Computed values

r²SCAN+rVV10 gives Nd3Au3Sb4 (space group I-43d) a maximum phonon frequency of 164 cm^-1, a phonon band centre of 105 cm^-1, a Debye temp. (from avg. phonon frequency) of 201 K, a largest phonon DOS gap of 0 cm^-1, a zero-point energy correction of 19.5 meV/atom and a specific heat cv at 298 K of 0.161 kJ/(kg K).
r²SCAN+U gives La4Ni3O10 (space group Cmce) (remark: has imaginary modes; may be too low, without LO-TO splitting) a maximum phonon frequency of 618 cm^-1.
r²SCAN+rVV10 predicts that Bi3In3Se8 (space group R-3m) has a maximum phonon frequency of 189 cm^-1, a phonon band centre of 101 cm^-1, a Debye temp. (from avg. phonon frequency) of 193 K, a largest phonon DOS gap of 0 cm^-1, a zero-point energy correction of 18.7 meV/atom and a specific heat cv at 298 K of 0.213 kJ/(kg K).
r²SCAN+U gives Mn3WO6 (space group R-3) a maximum phonon frequency of 807 cm^-1, a phonon band centre of 322 cm^-1, a Debye temp. (from avg. phonon frequency) of 617 K, a largest phonon DOS gap of 71 cm^-1, a zero-point energy correction of 59.8 meV/atom and a specific heat cv at 298 K of 0.448 kJ/(kg K).
r2SCAN meta-GGA gives La2Pt2O5 (space group P4_2/m) a maximum phonon frequency of 611 cm^-1, a highest LO phonon frequency at Γ of 611 cm^-1, a phonon band centre of 305 cm^-1, a Debye temp. (from avg. phonon frequency) of 585 K, a largest phonon DOS gap of 56 cm^-1 and a zero-point energy correction of 56.7 meV/atom.
r²SCAN+rVV10 predicts that Tl2CdBr4 (space group Pbam) has a maximum phonon frequency of 175 cm^-1, a highest LO phonon frequency at Γ of 175 cm^-1, a phonon band centre of 77 cm^-1, a Debye temp. (from avg. phonon frequency) of 149 K, a largest phonon DOS gap of 12 cm^-1 and a zero-point energy correction of 14.4 meV/atom.
r²SCAN+rVV10 predicts that InGeTe3 (space group P-31m) has a maximum phonon frequency of 287 cm^-1, a phonon band centre of 115 cm^-1, a Debye temp. (from avg. phonon frequency) of 221 K, a largest phonon DOS gap of 46 cm^-1, a zero-point energy correction of 21.4 meV/atom and a specific heat cv at 298 K of 0.211 kJ/(kg K).
r2SCAN meta-GGA gives double perovskite Ca2InTaO6 a maximum phonon frequency of 795 cm^-1, a phonon band centre of 329 cm^-1, a Debye temp. (from avg. phonon frequency) of 631 K, a largest phonon DOS gap of 89 cm^-1, a zero-point energy correction of 61.2 meV/atom and a specific heat cv at 298 K of 0.420 kJ/(kg K).